Q: What does PET-OMat-S (machine-learned potential) give for AlNi6Se2 [I4mm]?
A: The wavenumber of the lowest-lying optical phonon at the Brillouin zone centre (negative if imaginary) is 79.94 cm^-1.

Task: estimate the PET-OMat-S (machine-learned potential) result for Pt2Pd3RuSi3 [Amm2].
Answer: wavenumber of the lowest-lying optical phonon at the Brillouin zone centre (negative if imaginary) 54.65 cm^-1

Task: estimate the PET-OMat-S (machine-learned potential) result for AgCoLa2 [R-3m].
Answer: wavenumber of the lowest-lying optical phonon at the Brillouin zone centre (negative if imaginary) 63.91 cm^-1

Task: estimate the DFT-LDA result for cubic Laves phase PbAu2 (under biaxial strain of -1.5% in the (001) plane, other dimensions fixed).
Answer: wavenumber of the lowest-lying optical phonon at the Brillouin zone centre (negative if imaginary) -38.81 cm^-1

Q: What does PET-OMat-S (machine-learned potential) give for Co3PdB2 [Fmm2]?
A: The wavenumber of the lowest-lying optical phonon at the Brillouin zone centre (negative if imaginary) is -60.71 cm^-1.

Q: What does DFT-LDA give for antiperovskite CuCo3N (remark: doubtful)?
A: The wavenumber of the lowest-lying optical phonon at the Brillouin zone centre (negative if imaginary) is 146.4 cm^-1.

Q: What does MACE-MPA-0 (machine-learned potential) give for FeYO3 [Imma]?
A: The wavenumber of the lowest-lying optical phonon at the Brillouin zone centre (negative if imaginary) is -68.22 cm^-1.

Q: What does PET-OMat-S (machine-learned potential) give for RhNi6AgAl8 [Cmmm]?
A: The wavenumber of the lowest-lying optical phonon at the Brillouin zone centre (negative if imaginary) is 74.78 cm^-1.

Task: estimate the PET-OMAD-S (machine-learned potential) result for SbGa3P2As2 [R3m].
Answer: wavenumber of the lowest-lying optical phonon at the Brillouin zone centre (negative if imaginary) 18.11 cm^-1

Task: estimate the SevenNet-l3i5+D3(BJ) (machine-learned potential) result for PtMnO4 [C2/m].
Answer: wavenumber of the lowest-lying optical phonon at the Brillouin zone centre (negative if imaginary) 146.9 cm^-1

Q: What does PET-OMat-S (machine-learned potential) give for CoAg2SiTe4 [I-4] (remark: not the ground state)?
A: The wavenumber of the lowest-lying optical phonon at the Brillouin zone centre (negative if imaginary) is 36.07 cm^-1.

Q: What does AM05+U give for CuYTe2 [P-3m1]?
A: The wavenumber of the lowest-lying optical phonon at the Brillouin zone centre (negative if imaginary) is 55.75 cm^-1.

Task: estimate the PET-OMat-S (machine-learned potential) result for Zn3Hg2S4Te [Imm2].
Answer: wavenumber of the lowest-lying optical phonon at the Brillouin zone centre (negative if imaginary) 23.07 cm^-1

Q: What does MACE-MPA-0 (machine-learned potential) give for ScMn3Cu12 [P4/mmm] (remark: not the ground state)?
A: The wavenumber of the lowest-lying optical phonon at the Brillouin zone centre (negative if imaginary) is 58.97 cm^-1.

Task: estimate the PET-MAD-S 1.6 (machine-learned potential) result for Al5W2Ta [P4/mmm].
Answer: wavenumber of the lowest-lying optical phonon at the Brillouin zone centre (negative if imaginary) 73.17 cm^-1

Task: estimate the MACE-MPA-0 (machine-learned potential) result for In2Mg [I4/mmm] (under uniaxial strain of +3% in the [110] direction).
Answer: wavenumber of the lowest-lying optical phonon at the Brillouin zone centre (negative if imaginary) 37.94 cm^-1